CoPt2Al (space group P3m1), at 10 GPa by DFT-PBEsol => net magnetization 0.3 Bohr magnetons per atom
fcc nickel by DFT-PBEsol => average DOS within approximately ±0.2 eV of the Fermi level 1.735 states/eV per atom, ⟨v_F⟩ 2.784 10⁵ m/s, near-E_F spin polarization -79.52 %, maximum spin magnetic moment on a single atom 0.629 Bohr magnetons [measured: ordered moment = 0.6 μB (fcc, for Ni, 0 K, neutron diffraction)]
hexagonal MoW3Se8 (space group P-6m2, #187), +1% biaxial strain parallel to (0001), zero out-of-plane strain by HSE06@PBE => calculated direct gap E_g,dir 1.824 eV
trigonal Ge3SSeTe (space group P3m1, #156) by DFT (r2SCAN) => hole effective mass (harmonic mean over directions) 0.368 mₑ, G_Hill 22.50 GPa, Hill Young's modulus E_H 55.39 GPa, C11 97.21 GPa, C12 29.67 GPa
VNbN2 (space group P3m1), at 10 GPa by r2SCAN+rVV10 => average DOS within approximately ±0.4 eV of the Fermi level 0.545 states/eV per atom
hexagonal NiHI (space group P63/mmc, #194), -0.75% strain applied along the [0001] axis by DFT (LDA) (remark: doubtful) => average DOS within approximately ±0.2 eV of the Fermi level 0.498 states/eV per atom
monoclinic SnHgAl2 (space group Cm, #8) by vdW-DF2 (remark: doubtful) => ⟨v_F⟩ 10.07 10⁵ m/s
monoclinic Ge3Si5C4 (space group Pm, #6), biaxial ε_∥ = +1.6%, (100) plane by DFT-PBE => calculated energy gap 0.0 eV